Computed values

## Mo at the Σ5 (310)[001] symmetric tilt grain boundary in fcc Ir, most stable site, one solute atom per 0.94 nm²
r²SCAN results
minimum Mo-Ir distance from the solute: 2.62 Å
q_Bader of the Mo solute: 1.26 e
Voronoi cell volume of the Mo solute: 14.0 Å^3